DFT results

When Bi₂Hf in Pnnm (r2SCAN structure, axes c < a < b) is calculated with LAK + Boltzmann transport with a constant mean free path (remark: not checked against measurements; without dispersion, so weakly bound layers or chains may lie too far apart), the orbital MR (B ⊥ I, Bλ = 100 T nm, three-axis average) is 5.5 %, the orbital MR (B ⊥ I, Bλ = 1000 T nm, three-axis average) is 120 %, the longitudinal Lorentz-force magnetoresistance Δρ/ρ_0 (three-axis mean, B × mean free path = 100 T nm) is 1.4 % and the longitudinal Lorentz-force magnetoresistance Δρ/ρ_0 (three-axis mean, B × mean free path = 1000 T nm) is 11 %. We ran PBEsol on AlN in P63mc (wurtzite structure, in tension along [10-11], other stresses relaxed) and found that its Cauchy stress at 1% tensile strain is 2.86 GPa, its Cauchy stress at 2.5% tensile strain is 7.16 GPa, its Cauchy stress at 5% tensile strain is 14.2 GPa, its Cauchy stress at 7.5% tensile strain is 21.0 GPa, its Cauchy stress at 10% tensile strain is 27.2 GPa and its Cauchy stress at 12.5% tensile strain is 32.7 GPa. When the reaction Mo(MeCp)(CO)2(NO) → Mo(MeCp)(CO)(NO)* + CO (Mo(MeCp)(CO)2(NO) = dicarbonyl(methylcyclopentadienyl)(nitrosyl)molybdenum) at a full inhibitor layer of acetic acid (bound by AcOH + NH2* → C2H3O2* + NH3; 4.3 per nm²) on NH₂/NH-terminated amorphous Si₃N₄ (4.3 NH₂/nm², 4.3 NH/nm²) (1.16 nm² cell, gas at 10 Pa) is calculated with transition-state theory on HSE06-D3(BJ)//r²SCAN+rVV10 (remark: not checked against measurements; an unconfirmed saddle; its edge-sharing tetrahedra may be unusually reactive; one patch of a glass that a learned potential made; the slab has a lower form; with estimated vibrations), the log10 of the rate constant from the adsorbed state in s⁻¹ at 250 °C is -14.5. When the gas-phase dissociative ionization e⁻ + ZrCl2(NEtMe) → ZrCl2⁺ + NEtMe + 2 e⁻ is calculated with ωB97M-V//ωB97X-D3(BJ) (remark: not checked against measurements), the thermochemical reaction threshold ΔE(0 K) is 11.28 eV. When a single gas-phase pair of neutral Pd and Hg atoms (lowest electronic state found, relative to the separate atoms) is calculated with scalar-relativistic LDA (remark: not checked against measurements), the interatomic potential energy U(r) at r = 0.4 Å is 8176.8 eV, the interatomic potential energy U(r) at r = 0.45 Å is 5693.1 eV, the interatomic potential energy U(r) at r = 0.5 Å is 4085.3 eV, the interatomic potential energy U(r) at r = 0.6 Å is 2255.1 eV, the interatomic potential energy U(r) at r = 0.7 Å is 1297.4 eV and the interatomic potential energy U(r) at r = 0.8 Å is 761.9 eV. We ran PBEsol on the step along [010] on the (100) surface of Mo in Im-3m (unreconstructed, one layer high, from the vicinal (501) surface with terraces 7.8 Å wide, for the Mo atom with 9 neighbours within 3.25 Å) and found that its atomic shift from the bulk-truncated position perpendicular to the vicinal plane (positive toward the vacuum) is -0.17 Å, its average bond length change relative to bulk is -2.2 % and its centre of the occupied d band (ε_d − E_F) is -2.00 eV. When a random distribution of silicon vacancies in MoSi₂ in I4/mmm (3.2 per 100 lattice sites, or 5% of the Si sites, atoms at rest, averaged over directions) is calculated with r²SCAN + Kubo-Greenwood on PBEsol geometries (remark: not checked against measurements; the host has few or slow carriers, so it may be off severalfold), the residual (zero-temperature) resistivity is 148 micro-ohm cm and the residual resistivity per unit defect concentration is 47 μΩ cm per % of sites. When the gas-phase dissociation GaMe2(OiPr) → GaMe(OiPr) + CH3 is calculated with ωB97M-V//ωB97X-D3(BJ) (remark: not checked against measurements), the energy required to break the bond at T = 0 K is 3.21 eV.